Simulation summary

wurtzite GaN with Sc on 41.7% of the cation sites, with the dopants filling whole columns along c, stress-free, Ga28Sc20N48 cell, uniform polarization reversal through the layered hexagonal structure by DFT (PBEsol) => switched charge density along c divided by two (P_s) 110.6 μC/cm²
wurtzite GaN alloyed with B at 16.7% of the cation sites, (0001) epitaxial film, biaxial strain of -3%, alloy modelled by one Ga40B8N48 SQS, spatially uniform P reversal passing through hexagonal BN-like layers by DFT (PBEsol) => switched charge density along c divided by two (P_s) 153.9 μC/cm²
wurtzite GaN alloyed with Sc at 8.33% of the cation sites, (0001) epitaxial film, biaxial strain of -1%, alloy modelled by one Ga44Sc4N48 SQS, spatially uniform P reversal passing through hexagonal BN-like layers by DFT (PBEsol) => switched charge density along c divided by two (P_s) 134.3 μC/cm²
magnesium-doped wurtzite ZnO (50% of cation sites) with dopants filling consecutive basal planes in turn, stress-free Zn24Mg24O48 supercell, coherent polarization reversal via the layered hexagonal structure by r2SCAN+rVV10 => switched charge density along c divided by two (P_s) 79.8 μC/cm², average relative displacement of anions and cations on polarization reversal 1.162 Å, path-averaged effective charge of an anion -2.01 e
wurtzite AlN with Sc on 50% of the cation sites, (0001) film at -3% biaxial strain, one quasi-random Al24Sc24N48 cell, uniform polarization reversal through the layered hexagonal structure by r2SCAN+rVV10 => switched charge density along c divided by two (P_s) 110.0 μC/cm², average relative displacement of anions and cations on polarization reversal 1.094 Å, path-averaged effective charge of an anion -2.99 e
wurtzite AlN alloyed with Sc at 41.7% of the cation sites, (0001) epitaxial film, biaxial strain of -1%, alloy modelled by one Al28Sc20N48 SQS, spatially uniform P reversal passing through hexagonal BN-like layers by DFT (PBEsol) => switched charge density along c divided by two (P_s) 107.2 μC/cm²
wurtzite AlN alloyed with B at 16.7% of the cation sites, (0001) epitaxial film, biaxial strain of +1%, alloy modelled by one Al40B8N48 SQS, spatially uniform P reversal passing through hexagonal BN-like layers by r2SCAN meta-GGA => switched charge density along c divided by two (P_s) 138.6 μC/cm²
wurtzite Al0.67Sc0.33N alloyed with Gd at 2.08% of the cation sites, σ = 0, Al31Sc16GdN48 SQS (one configuration), homogeneous P reversal, wurtzite → h-BN-like → inverted wurtzite by r2SCAN+rVV10 => switched charge density along c divided by two (P_s) 109.0 μC/cm², average relative displacement of anions and cations on polarization reversal 1.050 Å, path-averaged effective charge of an anion -3.02 e